## monoclinic AsGaInN (010) (Cm), slab thickness = 9.2 Å
r2SCAN+rVV10 results
ionization energy: 4.65 eV